[BEEF-vdW] Y3ScCu4Si4 (C2/m) (remark: doubtful: the cell and its end members may not have kept one structure): E_mix (ref. YCuSi and ScCuSi, both P63/mmc) = 10.25 meV atom⁻¹